{"formula": "Cu Σ5(210) with P", "xc": "PBE", "ideal work of adhesion [J m-2]": 2.10, "grain boundary segregation energy [eV per solute]": -0.895, "ΔE_seg of the most weakly bound solute [eV]": -0.895}
{"formula": "NbN on 2.5 nm HfO2 and 0.4 nm SiO2, oxygen plane with 3 N", "xc": "PBEsol rigid separation", "ideal work of adhesion [J m-2]": 7.84}